CoCp2 adsorbed on bare β-Ga2O3(010), coverage 0.73 per nm², intact
functional: r²SCAN+rVV10
remark: the surface is metastable, as it has a lower form; at best metastable, as a reacted form is lower in r2SCAN+rVV10
net charge of the adsorbed species by Bader partitioning: 0.27 e
vacuum level shift ΔE$_{vac}$ due to adsorption: -1.51 eV
modulus of the adsorbate's Hirshfeld-projected spin magnetic moment: 0.86 μ_B

alpha-Al2O3 (space group R-3c), Ge on Al's site next to Hf on Al's site, charge +1, spin 1/2, about C3 symmetry, nucleus: Al with 6 O at 1.83 to 2.05 Å, 2.92 Å from the atom with the most spin, mean of 3 alike
functional: DD-PBE0 on HSE06 geometries
remark: this charge is never the stable one; the isotropic part lacks core polarization
²⁷Al Fermi contact coupling A$_{iso}$: -4.31 MHz
²⁷Al dipolar hyperfine coupling b (A$_∥$ = a$_{iso}$ + 2b): 0.49 MHz

OH-terminated α-cristobalite SiO$_2$(101) with 4.9 single Si-OH groups per nm², band of the Si-O stretch of OH bonded to Si (mixed with the bend of OH bonded to Si; motion of the slab's own bonds; the lower in wavenumber of 2 such; one mode per cell) at the reacting site after the step O-HfCl3* + H2O2 → O-HfCl2(OOH)* + HCl (earlier: HfCl4 binds at O-H and loses Cl as HCl), 1.6 nm² cell
functional: HSE06-D3(BJ)
remark: the product may have lower forms
⟨d⟩ of the stretching bonds: 1.622 angstrom

bare C54-TiSi2(001), O atom (in C3CoO3; bonded to C, and to Ti of the surface; O-C 1.23 Å, O-surface Ti 2.11 Å) of reacted Co(CO)3(NO) (split into C3CoO3 (on Si and Ti), N (on Si and Ti) and O (on Si and Ti)), coverage 0.64 per nm²
functional: r²SCAN ΔSCF on r²SCAN+rVV10 geometries
remark: not checked against measurements; the thin slab distorts; the surface is metastable, as it has a lower form; other products may be lower
ΔBE(O 1s) vs. O bonded to C in Co(CO)$_3$(NO)(g) (adsorbate-free surface work function Φ added): -4.39 eV
O 1s BE shift, initial-state part (adsorbate-free surface WF added, reference: O bonded to C in gas-phase Co(CO)$_3$(NO)): -1.15 eV
electronic relaxation part of the work-function-corrected oxygen 1s XPS shift vs. O attached to C in Co(CO)$_3$(NO) vapour (Φ of the adsorbate-free surface added): -3.24 eV

conversion of adsorbed HCOOH to adsorbed COOH plus adsorbed hydrogen on Ru(0001) covered beforehand by 1.3 DMPD per nm², 1.59 nm² cell, dmpd: 2,4-dimethylpentadienyl
functional: harmonic transition-state theory on optB88-vdW//rev-vdW-DF2
remark: the same calculation in rev-vdW-DF2 missed its lab check on clean surfaces' barriers; the saddle has no imaginary mode on a rigid slab
log10(k$_1$/s⁻¹), forward step, T = 200 °C: 9.0
log10(k$_1$/s⁻¹), forward step, T = 300 °C: 9.6
log10(k$_1$/s⁻¹), forward step, T = 400 °C: 10.0
log10 k$_b$ (s⁻¹ per site, unit coverages) at 300 °C: 3.7

the aqueous cleavage of the Ti-N bond of Ti(OH)3-NH2 (a cluster model of the oxidised surface of a nitride of Ti) by H3PO4, 3 further explicit waters, etchant at 1 mol/L, a path on which the metal first binds the new group
functional: r²SCAN-D4/SMD//B3LYP-D4
remark: this method missed its lab check; the change with temperature is unreliable; the metal has fewer neighbors than in many solids, so may react far more easily than its film; the metal may hold too few waters; ωB97M-V's barriers on metals are below measured ones
log10 of the Eyring rate constant per bond (s⁻¹) at 80 °C and 1 M etchant: 6.2
log10 of the Eyring rate constant per bond (s⁻¹) at 160 °C and 1 M etchant: 7.6

single Ag adatom on monolayer h-BN under 3% of biaxial tension
functional: DFT (PBEsol)
remark: the same calculation in r2SCAN+rVV10 missed its lab check on metal adatoms
E$_{ads}$ (vs. isolated atom, negative = bound): -0.178 eV

antipolar orthorhombic (Pbca) HfO2 with La on 12.5% of the cation sites and compensating vacancies on 3.12% of the O sites, with the dopants clustered on neighbouring sites, stress-free, Hf28La4O62 cell
functional: r²SCAN+rVV10
V per cation: 34.35 Å³

pristine Cu(100), intact adsorbed SiH4, coverage 0.99 per nm²
functional: r²SCAN on r²SCAN+rVV10 geometries
remark: at best metastable, as a reacted form is lower
post-adsorption work function φ: 4.47 eV

bare TiN(100), ordered monolayer of the alkyne C8H6 (R-C≡CH → RCC* + ½ H2, R = phenyl)
functional: optB88-vdW on rev-vdW-DF2 geometries
remark: this kind of calculation missed its lab check
surface density that minimises the energy per adsorbed molecule (3.2, 3.74 and 4.48 compared): 4.48 molecules/nm²

SiHMe3 adsorbed on fluorinated bixbyite In2O3(111), with 3.4 bridging F per nm², coverage 0.56 per nm², intact
functional: rev-vdW-DF2//r²SCAN+rVV10
remark: not checked against measurements; at best metastable, as a reacted form is lower in r2SCAN+rVV10
energy of adsorption, negative when adsorption is favorable: -0.72 eV

clean MgO(100) slab, surface O atom (bonded to 4 Mg, and to Si of the adsorbate; 0.6 Å above the adsorbate-free surface's top heavy atom) beside intact adsorbed SiHCl3, coverage 0.71 per nm²
functional: PBEsol ΔSCF on r²SCAN+rVV10 geometries
remark: its lab check passed, but had no case like this; a bond of the surface opens
O 1s core ionization energy (relative to the vacuum level of the surface with no adsorbate, calibrated using one experimental peak): 536.00 eV
XPS chemical shift of O 1s from the substrate component: 1.96 eV

H/Si(100)-(2×1) (1 ML, one H per dimer atom), V atom (in C6H14O3V; bonded to 3 O, and to Si of the surface) of the adsorbed product of the step Si-H* + VO(OiPr)3 → Si-VO(OiPr)2* + iPrOH, coverage 0.85 per nm²
functional: PBEsol ΔSCF on r²SCAN+rVV10 geometries
remark: its lab check passed, but had no case like this; its calibration, in a metal, may not carry over; the product may have lower forms; less sure, as electrons probably drifted into a level that the hole pulls down; less sure for a transition metal in a compound
V 2p3/2 core ionization energy (relative to the vacuum level of the surface with no adsorbate, calibrated using one experimental peak): 519.87 eV

Hf$_{0.5}$Zr$_{0.5}$O$_2$/SiO$_2$ (IL)/Si(001), interstitial H (charge +1; 2.8 Å into the amorphous SiO2 from the SiO2/Hf0.5Zr0.5O2 interface nearest the channel's lower face; nearest its centre are H at 0.0 Å, O at 1.0 Å and O at 1.8 Å) in a stack
functional: PBEsol on HSE06 geometries
remark: atoms' shifts narrowly missed their lab check; one small model of the interface
defect-induced Si 2p BE shift in the initial-state approximation (one atom, 2.8 Å from the defect center): 0.45 eV
defect-induced Zr 3d BE shift in the initial-state approximation (one atom, 2.8 Å from the defect center): 0.56 eV
defect-induced O 1s BE shift in the initial-state approximation (one atom, 3.0 Å from the defect center): 0.29 eV
defect-induced initial-state O 1s binding-energy shift averaged over 2 atoms 3.1 Å from the defect center (lower-valued of 2 site types at that distance): 0.27 eV
defect-induced initial-state O 1s binding-energy shift for one atom 3.1 Å from the defect center (higher-valued of 2 site types at that distance): 0.34 eV
defect-induced O 1s core-level binding energy shift (initial-state approximation, mean of 2 atoms at 3.3 Å from the defect centre): 0.47 eV

gas-phase dissociative ionization e⁻ + SiMe2(NMe2) → SiMe2 + NMe2⁺ (rearranged) + 2 e⁻
functional: B2GP-PLYP-D3(BJ)//ωB97X-D3(BJ)
remark: not checked against measurements
0 K thermochemical limit for the reaction: 8.69 eV

4H-SiC (space group P6₃mc) in which Mg replaces 6.25% of the Si atoms (3.0×10²¹ cm⁻³), periodic array of neutral dopants, site beside 4 C (quasi-cubic), at the undoped r2SCAN lattice, site symmetry 3m, no spin-orbit coupling
functional: HSE06 on r²SCAN geometries
remark: not checked against measurements; another form is close in energy, and other methods may prefer it
doping-induced conduction band edge shift (aligned at the host cores): 0.107 eV
fraction of spectral weight preserved at the conduction band edge: 97 %
atom-projected weight of Mg at the conduction band edge E$_C$: 1.1 %
energy of the minority-spin conduction band edge relative to the majority-spin edge: 0.018 eV

aluminum nitride, Ca$_{\mathrm{Al}}$–Ca$_{\mathrm{Al}}$, charge 0, spin 1, about C1 symmetry, nucleus: N with 3 Al at 1.90 to 1.95 Å and 1 Ca at 2.19 Å, 3.4 Å from the atom with the most spin
functional: HSE06 hybrid DFT
atomic p spin population ρ$_p$ (PAW sphere): 0.489 electrons

rutile tin dioxide (space group P4$_2$/mnm), Ga$_{\mathrm{Sn}}$–Ga$_{\mathrm{Sn}}$, charge -1, spin 1/2, about Cs symmetry, nucleus: Sn with 6 O at 2.06 to 2.08 Å, 4.68 Å from the atom with the most spin
functional: HSE06 hybrid DFT
atomic spin population (Voronoi partitioning): -0.001 electrons

bare Ir(111), band of the Ir-O stretch of O bonded to Ir and Ru (2 modes per cell) at the reacting site after the step RuO4 → RuO3* + O*, 1.0 nm² cell
functional: DFT (PBEsol)
remark: the product may have lower forms
⟨d⟩ of the stretching bonds: 1.989 angstrom

AlH3(N(CH3)3) adsorbed on Al/Sc-terminated Al3Sc(111) precovered with 7.7 Br per nm², 1.16 nm² cell
functional: optB88-vdW//rev-vdW-DF2
remark: a rough estimate, and no saddle; the path's top lies elsewhere
penetration barrier through the adlayer, relative to the gas-phase molecule: 0.24 eV

β-Si$_3$N$_4$(0001) surface terminated with 6.0 NH$_2$ and 6.0 NH per nm², band of the Si-N stretch of NH2 bonded to Si (mixed with the motion of the slab's own bonds; rock of NH2 bonded to Si; 5 modes per cell) at the reacting site after the step N-H* + HfI4 → N-HfI3* + HI, 1.5 nm² cell
functional: r²SCAN+rVV10
remark: the product may have lower forms
⟨d⟩ of the stretching bonds: 1.719 angstrom
Cartesian interatomic force constant along the bond: 21.0 eV/Å²
relative contribution of the named vibration to the band: 59 %

amorphous ternary oxide containing indium and gallium in a mole ratio of 1 to 2, O atom (bonded to 2 In and 1 Ga; 3.94 Å from the defect) at interstitial H (charge +1; as a hydroxyl; nearest metals Ga at 2.3 Å, In at 2.4 Å, In at 2.6 Å, Ga at 2.7 Å and In at 2.9 Å)
functional: HSE06 on r²SCAN geometries
remark: such values missed their lab check; a learned potential made the glass
¹⁷O quadrupole coupling C_Q (eQV_zz/h): 6.39 MHz

CH$_3$OH* → CH$_3$O* + H* on Mo(110) precovered with 10.7 O/nm², 1.12 nm² cell
functional: harmonic transition-state theory on rev-vdW-DF2
remark: this method missed its lab check on clean surfaces' barriers; the layer has a lower arrangement that the search missed; any barrier to entering the layer is left out
log10(reaction probability per collision from the gas) at 300 °C, site blocking by the layer ignored: -0.1

reaction Pt(CH3)3(Cp)* → Pt(CH3)2(Cp)* + CH3* on Si-terminated PtSi(011) (axes b < a < c) precovered with 3.8 CH3 per nm², 1.58 nm² cell
functional: harmonic transition-state theory on r²SCAN+rVV10//rev-vdW-DF2
remark: the same calculation in rev-vdW-DF2 missed its lab check on clean surfaces' barriers; the saddle is mainly another motion than the bond's breaking; may be too fast, as any rise to the separated fragments isn't counted
log10(k$_1$/s⁻¹), forward step, T = 200 °C: 3.0
log10(k$_1$/s⁻¹), forward step, T = 300 °C: 4.8
log10(k$_1$/s⁻¹), forward step, T = 400 °C: 6.1
log10(reaction probability per collision from the gas) at 300 °C, site blocking by the layer ignored: 0.0